Ta2FeCoPt4 (Cmmm, no. 65) / PBEsol / net magnetization: 0.42 μB per atom
VRhPtZn (I-4m2, no. 119) / r2SCAN / net magnetization: 0.23 μB per atom
La2FeAlO6 (I4/m, no. 87) / PBEsol (remark: not the ground state; doubtful: two programs disagree under PBEsol) / net magnetization: 0.50 μB per atom
Y3Co2Zn (P4/mmm, no. 123) / HISS / net magnetization: 0.17 μB per atom
BaMn2Sb2 (I4/mmm, no. 139), ε_[100] = +1%, uniaxial / MS-B86bl (remark: not the ground state) / net magnetization: 1.59 μB per atom
TiCo3 (R-3m, no. 166) / r²SCAN+rVV10 (remark: doubtful) / net magnetization: 0.70 μB per atom
Ti3Ag5 (Amm2, no. 38) / r2SCAN / net magnetization: 0.44 μB per atom
MnAu5 (Cmmm, no. 65) / HSE06 / net magnetization: 0.79 μB per atom